Calculated properties

At the r²SCAN level, LaRu2Ge2B (space group P4/mmm) shows a mean La Bader volume of 20.7 Å³, a mean Ru Bader volume of 16.5 Å³, a mean Ge Bader volume of 17.9 Å³ and a mean B Bader volume of 8.8 Å³. According to r²SCAN, Au12Zn3In (space group P4/mmm) has an imaginary part of the interband dielectric function at 0.5 eV of 64, an imaginary part of the interband dielectric function at 0.75 eV of 25, an imaginary part of the interband dielectric function at 1 eV of 12, an imaginary part of the interband dielectric function at 1.25 eV of 6.6, an imaginary part of the interband dielectric function at 1.5 eV of 4.4 and an imaginary part of the interband dielectric function at 2 eV of 7.6.